| Compound | Space group | System | Method | Result |
|---|---|---|---|---|
| AgCu5 | Cmmm | - | HISS | density of states within about 0.2 eV of the Fermi energy 0.216 states/eV per atom |
| BaTiN2 | I-42d | at 5 GPa | TASK | calculated min. direct gap 2.826 eV |